HSE06 ΔSCF on r²SCAN+rVV10 geometries run on OH-terminated α-cristobalite SiO2(101) bearing 4.9 single Si–OH groups per square nanometer, N atom (in C4H12N2Si; bonded to 2 C and Si; accepting an H bond from O) of the adsorbed product of the step O-SiH(NMe2)2* + H → O-Si(NMe2)2* + H2 (earlier: SiH(NMe2)3 binds at O-H and loses NMe2 as HNMe2), surface concentration Γ = 0.61 nm⁻² (remark: not checked against measurements; the product may have lower forms) finished: core-level N 1s binding-energy shift (relative to N bonded to 2 C and Si in gaseous SiH(NMe2)3) = 0.68 eV
r²SCAN+rVV10 run on amorphous phase of Al3O3N, one H2O molecule, lowest-energy solute site in one amorphous cell, centred 2.11 Å from the nearest atom of the solute-free host, minimum solute–host separation r(H–O) = 1.58 Å (remark: not checked against measurements; a learned potential made the glass; for the intact gas, which may also react with the glass) finished: solution energy (from the free gas, negative if bound) = -0.22 eV, zero-point correction to the solution energy = 0.14 eV
LAK on r²SCAN geometries run on a-In-Zn-O (cation ratio In:Zn = 1:3), Zn atom (neighbours O at 1.98, 2.02, 2.03 and 2.18 Å; nearest metal Zn at 2.92 Å; 2.1 Å from the defect) at an O vacancy (charge +1; the missing O was bonded to 4 Zn; nearest metals Zn at 1.9 Å, Zn at 2.1 Å, Zn at 2.3 Å, Zn at 2.4 Å and Zn at 3.4 Å) (remark: a learned potential made the glass; the structure isn't a minimum in HSE06; it may ionize in a larger cell; this form is never the stable one in HSE06) finished: net s spin on the atom (in its PAW sphere) = 0.010 electrons, net p spin on the atom (in its PAW sphere) = 0.011 electrons, net d spin on the atom (in its PAW sphere) = 0.010 electrons
RPBE on r²SCAN geometries run on tetragonal MoSi2 (molybdenum disilicide) (space group I4/mmm), shear displacement of 1/2[1-11] across the (110) slip plane, slip between atomic layers 2.25 Å apart, 2% in-plane biaxial tension (remark: not checked against measurements) finished: unstable stacking fault energy (relaxed only along the normal) = 2072 mJ/m²
DD-PBE0 on HSE06 geometries run on silicon-I, V(Si)-As(Si) pair, charge 0, spin 1/2, about Cs symmetry, nucleus: Si with 4 Si at 2.36 Å, 5.91 Å from the atom with the most spin (remark: the isotropic part lacks core polarization) finished: isotropic ²⁹Si hyperfine coupling a = -11.8 MHz, axial ²⁹Si hyperfine coupling b (A∥ = a + 2b) = -1.93 MHz
RPBE ΔSCF on r²SCAN+rVV10 geometries run on bare C54-TiSi2(001), Ru atom (bonded to 6 C, and to 2 Si and 2 Ti of the surface) of intact adsorbed RuCp2, coverage 0.64 per nm² (remark: its lab check passed, but had no case like this; the thin slab distorts; the surface is metastable, as it has a lower form; partly dissociated, with a bond stretched by over 18%; its calibration, in a metal, may not carry over; less sure for a transition metal in a compound) finished: core-level Ru 3d5/2 binding energy (from the Fermi level, calibrated to one measured line) = 280.08 eV
RPBE//r²SCAN+rVV10 run on hydroxylated β-Ga2O3(010), with 5.8 terminal OH and 5.8 bridging OH per nm², etch step HCl(g) → Cl (on 1 Ga) + H (on 1 OH) (HCl splitting its H-Cl bond, starting over Ga and O), lateral cell size: 1.37 nm² (remark: not checked against measurements) finished: adsorption energy before reaction (negative if bound) = 0.20 eV, reaction energy (from the separated reactants to the product) = -0.25 eV, energy of the same dissociation (from the separated reactants to its lowest product found, which may be bonded otherwise than in the equation) = -0.46 eV
r²SCAN on r²SCAN+rVV10 geometries run on Ru(0001)-p(2×2)-O (θ = 1/4, hcp sites), surface Ru atom (bonded to H, O and 9 Ru; 1.1 Å below the adsorbate-free surface's top heavy atom) beside the adsorbed product of the step RuCp2 → C10H9Ru* + H* (RuCp2 dissociates at a C-H bond of a ring), surface concentration Γ = 0.99 nm⁻² (remark: the product may have lower forms) finished: Bader charge of Ru (ground state) = 0.27 e, Bader charge of Ru (with the core hole, counting its charge) = -0.05 e
PBEsol run on wurtzite GaN co-doped with Ca (8.33% of cation sites) and Zr (8.33% of cation sites), (0001) layer biaxially strained by +2%, one Ga40Ca4Zr4N48 quasirandom cell, no configurational averaging (remark: the same calculation in r2SCAN+rVV10 missed its lab check) finished: optical permittivity perpendicular to c = 6.42, optical permittivity along c = 6.54
HSE06 on r²SCAN geometries run on amorphous multicomponent oxide with In, Ga and Zn cations in a mole ratio of 2:1:3, O atom (neighbours Ga at 1.85 Å (which has 3 O), Zn at 1.90 Å (3 O), Zn at 1.97 Å (4 O); 3.13 Å from the defect) at an O vacancy (charge +1; the missing O was bonded to 1 Ga and 2 Zn; nearest metals Ga at 1.7 Å, Zn at 2.0 Å, Zn at 2.1 Å, Zn at 3.0 Å and Ga at 3.5 Å) (remark: not checked against measurements; a learned potential made the glass; this form is never the stable one in HSE06) finished: isotropic ¹⁷O hyperfine coupling = -38.7 MHz, principal ¹⁷O hyperfine value (smallest in size) = -26.4 MHz, principal ¹⁷O hyperfine value (middle in size) = -27.1 MHz, principal ¹⁷O hyperfine value (largest in size) = -62.7 MHz
ωB97M-V/SMD//B3LYP-D4 run on the aqueous cleavage of the Si-O bond of SiF3-OB(OH)3⁻ (a cluster model of borosilicate glass) by water, 3 further explicit waters, in pure water, associative path (remark: this method missed its lab check; the change with temperature is unreliable; rough, as its top isn't a saddle) finished: Gibbs energy barrier at 80 °C (largest rise from the reactants or any minimum reached first) = 36.2 kJ/mol, log10 of the Eyring rate per bond in s⁻¹ (80 °C, in pure water) = 7.5, Gibbs energy barrier at 160 °C (largest rise from the reactants or any minimum reached first) = 50.5 kJ/mol, log10 of the Eyring rate per bond in s⁻¹ (160 °C, in pure water) = 6.9
ωB97M-V without VV10//ωB97X-D3(BJ) run on gaseous ZrCpH3, name: (cyclopentadienyl)trihydridozirconium (remark: not checked against measurements) finished: mean static electronic polarizability = 14.7 Å³
ωB97M-V/C-PCM//B3LYP-D4 run on the aqueous cleavage of the Ga-As bond of GaCl2(H2O)-AsH2 (a cluster model of GaAs) by H3PO4, 3 further explicit waters, etchant at 1 mol/L, a path on which the metal first binds the new group (remark: this method missed its lab check; the metal has fewer neighbors than in many solids, so may react far more easily than its film; the metal may hold too few waters; ωB97M-V's barriers on metals are below measured ones) finished: Gibbs energy barrier at 25 °C (largest rise from the reactants or any minimum reached first) = 76.9 kJ/mol, log10 of the Eyring rate per bond in s⁻¹ (25 °C, 1 mol/L of etchant) = -0.7
r2SCAN run on amorphous multicomponent oxide with In, Ga and Zn cations in a mole ratio of 3:1:2, O atom (bonded to 2 In and 1 Zn; 2.85 Å from the defect) at an O vacancy (charge 0; the missing O was bonded to 1 In, 1 Ga and 2 Zn; nearest metals In at 1.4 Å, Zn at 1.8 Å, Zn at 2.6 Å, Ga at 3.0 Å and Ga at 3.6 Å) (remark: such values missed their lab check; a learned potential made the glass) finished: quadrupole coupling C_Q of ¹⁷O = 5.55 MHz, field-gradient asymmetry η = 0.64
r²SCAN with HSE06 band edges run on alpha-AlF3 (space group R-3c), Fe on Al's site, with the pure elements as reservoirs (remark: not checked against measurements) finished: formation energy with Fermi level in mid gap = 5.29 eV, most stable charge with Fermi level in mid gap = 0.00 e
harmonic transition-state theory on r²SCAN+rVV10//rev-vdW-DF2 run on elementary step NbF2* + * → NbF* + F* on NbSi2(10-12) with Si termination (remark: the same calculation in rev-vdW-DF2 missed its lab check on barriers; the surface itself rearranges; the saddle has no imaginary mode on a rigid slab) finished: log10 of the forward rate constant in s⁻¹ (200 °C) = 5.4, log10 of the forward rate constant in s⁻¹ (300 °C) = 6.7, log10 of the forward rate constant in s⁻¹ (400 °C) = 7.6
rev-vdW-DF2 run on clean Cu(111), ordered monolayer of the phosphonic acid C6H6F9O3P (R-PO(OH)2 → RPO3H* + ½ H2, R = 1H,1H,2H,2H-perfluorohexyl), 3.64 molecules/nm², 2 per cell finished: number of gauche bonds in the tails = 0 per cell, mean number of bonds to the surface = 3 per molecule, mean bond length from the molecule's O to the surface's Cu = 2.20 Å
r²SCAN+rVV10 run on InMe3 adsorbed on bare θ-TaN(0001), ending in Ta, 1.12 intact molecules per nm² (remark: the surface is metastable, as it has a lower form; at best metastable, as a reacted form is lower in r2SCAN+rVV10) finished: net Bader charge on the adsorbate = -0.11 e, work function change on adsorption = -1.49 eV
DD-r²SCAN run on monoclinic HfO2 (space group P21/c), Ta on Hf's site, net spin 0 μB at charge +1 and 1 μB at charge 0 (remark: the host also self-traps holes; such values missed their lab check) finished: emission width at 0 K (hole capture at charge 0) = 0.57 eV
HSE06 on r²SCAN+rVV10 geometries run on ytterbium-doped HfO2, antipolar orthorhombic phase (Pbca), 12.5% of cation sites doped, 3.12% of oxygen sites vacant as compensation, fully relaxed, single Hf28Yb4O62 SQS (remark: not checked against measurements; 4f levels left out) finished: computed band gap (counting any defect levels) = 5.45 eV
r²SCAN+rVV10//rev-vdW-DF2 run on loss of one O atom from adsorbed CH2C(O)CHCCH to the Al/Ir-terminated IrAl(110) surface, leaving CH2CCHCCH* and O* (remark: the same calculation in rev-vdW-DF2 missed its lab check) finished: activation barrier from the adsorbed reactant = 1.48 eV
scalar-relativistic r²SCAN run on selenium–xenon neutral-atom pair in isolation, for the lowest-energy unrestricted determinant found finished: expectation value of S² (0.7 Å apart) = 0.00, expectation value of S² (0.8 Å apart) = 0.00, expectation value of S² (0.9 Å apart) = 0.00, expectation value of S² (1 Å apart) = 0.00, expectation value of S² (1.1 Å apart) = 0.00, expectation value of S² (1.2 Å apart) = 0.00
r2SCAN run on fluorine-doped SnO2 (space group P42/mnm) with 3.12% of the oxygen substituted (1.7×10²¹ dopant atoms/cm³), periodic array of neutral dopants, at the undoped r2SCAN lattice, site symmetry mm2 (remark: not checked against measurements) finished: mean nearest-neighbor distance of F = 2.201 Å, shortest nearest-neighbor distance of F = 2.176 Å, longest nearest-neighbor distance of F = 2.213 Å, displacement of F from the lattice site = 0.01 Å, mean nearest-neighbor distance of the replaced atom in the undoped host = 2.064 Å
ωB97M-V//r²SCAN+rVV10 run on amorphous Al2O3 surface with an OH density of 7.2 nm⁻², reaction C3H9OSi* + H2 → C3H10OSi + H* at a full inhibitor layer of (dimethylamino)trimethylsilane (bound by SiMe3(NMe2) + H* → SiC3H9* + C2H7N; 2.7 per nm²), 1.11 nm² periodic slab model (remark: r2SCAN+rVV10 missed its lab check on layers' densities and losses; one patch of a glass that a learned potential made; the slab has a lower form) finished: activation barrier (from the adsorbed state) = 2.18 eV, transition-state energy (relative to the separated reactants) = 2.05 eV, reaction energy (from the separated reactants to the adsorbed products) = 1.60 eV, reaction energy (from the separated reactants to the separated products) = 2.03 eV, desorption energy of the gaseous product = 0.43 eV
HSE06+rVV10 on r²SCAN+rVV10 geometries run on lone Cu atom on free-standing trigonal-prismatic (1H) monolayer MoS2 with two O replacing the stacked S pair of one column (remark: the same calculation in r2SCAN+rVV10 missed its lab check; a site away from the opening is lower) finished: binding energy (at its deepest site, against the free atom, positive if bound) = 1.32 eV, energy relative to an adatom on the pristine sheet (at its deepest site) = 0.05 eV
r²SCAN+rVV10 run on CuInP2S6-type monolayer CuInP2S6, biaxial strain ε = +1%, zero polar displacement, lattice fixed to that of the polar phase (remark: not checked against measurements) finished: energy relative to the polar form = 286.83 meV per 10-atom cell
RPBE run on Rh self-diffusion along the Σ3 (112)[1-10] symmetric tilt grain boundary in fcc Rh (remark: the same calculation in r2SCAN missed its lab check) finished: migration barrier of the Rh vacancy (along [1-10]) = 0.82 eV, migration barrier of the Rh vacancy (along [11-1]) = 0.62 eV, migration barrier of the Rh self-interstitial (along [1-10]) = 0.41 eV, migration barrier of the Rh self-interstitial (along [11-1]) = 0.42 eV
PBE0-D3(BJ) run on gas-phase reaction NbCl3 → NbCl2 + Cl (remark: not checked against measurements) finished: reaction enthalpy at 298 K = 418.0 kJ/mol, reaction entropy at 298 K and 1 bar = 117 J/(mol K)
r2SCAN run on diffusion of the Ni self-interstitial along the (011) twin boundary in MnP-type NiSi (remark: not checked against measurements; a path might leave an antisite behind) finished: migration barrier in the easiest direction minus the bulk's = -0.77 eV, migration barrier in the easiest direction minus the bulk's, plus the segregation energy = -0.98 eV
r²SCAN on PBEsol geometries run on cubic Mo (molybdenum) (space group Im-3m), randomly distributed substitutional P on Mo sites, c = 6.0/100 per lattice site finished: rough share of the projected density of states at the Fermi level (on Mo) = 99 %, rough share of the projected density of states at the Fermi level (on P) = 1 %
r²SCAN-D4//ωB97X-D3(BJ) run on gas-phase dissociative ionization e⁻ + RuMe(CO)2 → RuMe(CO) + CO⁺ + 2 e⁻ (remark: not checked against measurements) finished: thermochemical threshold energy at 0 K = 15.78 eV
ωB97M-V//ωB97X-D3(BJ) run on the gas-phase dissociation MoCpCl(CO)3 → MoCl(CO)3 + Cp (remark: not checked against measurements) finished: bond dissociation energy at 0 K = 3.45 eV